Within DFT-PBEsol, an Al-on-In substitution (AlIn) in chalcopyrite copper indium diselenide [I-42d, no. 122] (site fraction 1/8) is found to have a substitutional energy of -0.66 eV.

The (100) surface of SrZrO3 [Pnma] (5.8 Å film) was studied in PW91 (remark: doubtful: it includes the strain energy of another functional's geometry), where its E<sub>surf</sub> equals 1.15 J/m2.

monoclinic ordered Hg<sub>0.5</sub>Zn<sub>0.5</sub>Se<sub>0.375</sub>S<sub>0.125</sub>Te<sub>0.5</sub> [Pm, no. 6] was studied in Stillinger-Weber (force field), where its incompressibility equals 59 GPa.

Within DFT-PBE, the (001) surface of pyrite-type palladium diarsenide (t<sub>film</sub> = 9.1 Å) is found to have an E<sub>surf</sub> of 0.71 J/m2.

Within DFT-r2SCAN, a neutral vanadium vacancy (Vac<sub>V</sub>) in orthorhombic TiVGe<sub>2</sub>Si<sub>2</sub> [F222, no. 22] (36 atoms per supercell, pure elements as reference) is found to have a defect formation enthalpy ΔH<sub>f</sub> of 2.82 eV.

trigonal Co<sub>2</sub>Ag [P-3m1, no. 164] was studied in DFT (LDA), where its density of states within about 0.4 eV of the Fermi energy equals 0.927 states/eV per atom, its spin polarization near E<sub>F</sub> equals -60.30 % and its largest on-site spin moment equals 1.682 Bohr magnetons.

Within PW91, a Pb-on-Fe substitution (PbFe) in rhombohedral BFO [R3c, no. 161] (site fraction 1/6) is found to have a M<sub>tot</sub> per cell of 4 Bohr magnetons and a largest on-site spin moment of 3.835 Bohr magnetons.

Within DFT-PBEsol, the (0001) surface of hcp Co [P63/mmc] (7.9 Å film) is found to have a magnetic moment of 1.70 Bohr magnetons per atom.

Measurements on bulk SiC (cubic, F-43m) find a smallest direct gap of 6.0 eV (300 K). The (10-10) surface of 4H-silicon carbide (10.7 Å layer with hydrogen surface passivation) was studied in DFT-PBE, where its calculated smallest direct gap equals 2.579 eV.

Within DFT-PBEsol, the (0001) surface of hcp Ag [P63/mmc] (11.8 Å film) is found to have a density of states within about 0.2 eV of the Fermi energy of 0.291 states/eV per atom.

A neutral F interstitial in InAl2N3 [P3m1] (36-atom cell) was studied in vdW-DF-C09, where its calculated width of the largest electronic gap close to E<sub>F</sub> equals 1.673 eV and its calculated energy of the lowest unoccupied state relative to the highest occupied state equals 0.000 eV.

Within DFT (LDA), the (0001) surface of WMo2 [P-3m1] (5.4 Å film) is found to have a calculated band gap of 0.00 eV.